Simulation summary

HISS predicts that an O vacancy near the interface of monoclinic ZrO2(001) on amorphous SiO2 (6.2 Å into the amorphous SiO2 from interface 2, at a site bonded to 2 Si, Fermi level at the VBM of monoclinic ZrO2, against O2 molecules) (remark: one site in one model; not checked against measurements) has a formation energy of the 0 charge state of 6.01 eV. optB88-vdW//rev-vdW-DF2 predicts that CH3CHOH adsorbed on the Ru(0001) surface precovered with 5.9 × 10^14 Cl atoms/cm² (1.02 nm² cell) (remark: the same calculation in rev-vdW-DF2 missed its lab check on clean surfaces) has an energy of formation from CH4(g), H2O(g) and H2(g) of 1.29 eV and an adsorption energy penalty vs. the clean surface (positive = weaker binding) of 0.04 eV. optB88-vdW//rev-vdW-DF2 gives CN on the Al/Cu-terminated η2-CuAl(001) surface, with a the longest and b the shortest cell axis (remark: the same calculation in rev-vdW-DF2 missed its lab check) an energy of formation from CH4(g), NH3(g) and H2(g) of 1.67 eV. HISS gives O vacancy near the amorphous La2O3/amorphous SiO2 interface (4.9 Å into the amorphous La2O3 from interface 1, at a site bonded to 4 La, Fermi level at the VBM of amorphous La2O3, against O2 molecules) (remark: one site in one model; includes a wider rearrangement of the stack; not converged with the cell's size; a lower structure may be missing; not checked against measurements) a formation energy of the +2 charge state of -2.94 eV. HISS gives an interstitial H defect in the near-interface region of an amorphous Al2O3/monolayer MoS2 stack (0.1 Å into the monolayer MoS2 from interface 2, bonded to 1 O at charge +1, bonded to 1 Al at charge -1, Fermi level at the VBM of monolayer MoS2, against H2 molecules) (remark: one site in one model; includes a wider rearrangement of the stack; not converged with the cell's size; not checked against measurements) a formation energy of the 0 charge state of 0.35 eV. r2SCAN meta-GGA predicts that O_i near the SiO2/4H-SiC(1-100) interface (0.1 Å into the amorphous SiO2 from interface 2, bonded to 3 Si at charge +2, bonded to 2 Si at charge -2, Fermi level at the VBM of 4H-SiC, against O2 molecules) (remark: one site in one model; its rebonding leaves an atom further out short of a bond; its depth differs with its charge; not checked against measurements) has a formation energy of the -2 charge state of 3.80 eV. rev-vdW-DF2 predicts that Ni(CH2CHCH) on the Ni/Si-terminated NiSi(010) surface (b < a < c setting) (remark: this method missed its lab check) has an E_f [reference phases: Ni(s), CH4(g), H2(g)] of 1.84 eV. HISS gives interstitial oxygen near the interface between amorphous Al2O3 and the underlying amorphous SiO2 (2.6 Å into the amorphous Al2O3 from interface 1, bonded to 1 Al + 1 Si at charge +1, bonded to 1 Al + 1 Si at charge -2, Fermi level at the VBM of amorphous Al2O3, against O2 molecules) (remark: one site in one model; includes a wider rearrangement of the stack; the defect moves or rebonds away from this site; not converged with the cell's size; its depth differs with its charge; not checked against measurements) a formation energy of the -1 charge state of 3.18 eV. optB88-vdW//rev-vdW-DF2 predicts that cyclo[CH2CH2CH2CH2CH] adsorbed on Ir(100) (remark: the same calculation in rev-vdW-DF2 missed its lab check) has a formation energy relative to CH4(g) and H2(g) of 3.02 eV. RPBE//rev-vdW-DF2 predicts that SiHI2 adsorbed on Co/Si-terminated CoSi(100) precovered with 8.5 Cl per nm² (1.17 nm² cell) (remark: the same calculation in rev-vdW-DF2 missed its lab check on clean surfaces; the surface itself rearranges; the layer rearranges into a higher form than its reference, and a lower one may exist) has an energy of formation from HI(g), SiH4(g) and H2(g) of 1.43 eV and an adsorption energy penalty vs. the clean surface (positive = weaker binding) of 3.91 eV. rev-vdW-DF2 predicts that SiCl2I adsorbed on Co/Si-terminated CoSi2(110) (remark: this method missed its lab check; some starts fell apart, so it may be short-lived) has an energy of formation from HCl(g), SiH4(g), HI(g) and H2(g) of -3.86 eV. RPBE//rev-vdW-DF2 gives Rh(cod) adsorbed on Rh(100) (cod: 1,5-cyclooctadiene) (remark: the same calculation in rev-vdW-DF2 missed its lab check) an E_f [reference phases: Rh(s), CH4(g), H2(g)] of 8.60 eV. r2SCAN meta-GGA gives O interstitial close to the Si(001)/Al2O3 interface (1.9 Å into the Si from interface 2, the lower (001) face of Si against Al2O3, bonded to 2 Si at charge 0, bonded to 2 Si at charge -2, Fermi level at the VBM of Si, against O2 molecules) (remark: one site in one model; includes a wider rearrangement of the stack; its rebonding leaves an atom further out short of a bond; not converged with the cell's size; its depth differs with its charge; not checked against measurements) a formation energy of the -2 charge state of -1.69 eV. r2SCAN+rVV10//rev-vdW-DF2 predicts that HfCp2(NH) adsorbed on Hf/N-terminated HfN(100) (remark: the same calculation in rev-vdW-DF2 missed its lab check; an adsorbate's ring lies on the surface, and has nearly left its metal) has a ΔE_form (ref. Hf(s), CH4(g), NH3(g), H2(g)) of 8.02 eV. rev-vdW-DF2 predicts that TaCp2 adsorbed on N-terminated ε-TaN(10-11) (remark: this method missed its lab check) has an E_f [reference phases: Ta(s), CH4(g), H2(g)] of 7.73 eV. rev-vdW-DF2 gives adsorbed SiH3SiHSiH3 on Si-terminated Mo3Si(110) carrying 8.9 pre-adsorbed Cl per nm² (1.35 nm² cell) (remark: this method missed its lab check on clean surfaces; the layer rearranges into a higher form than its reference, and a lower one may exist) a formation energy relative to SiH4(g) and H2(g) of 0.36 eV.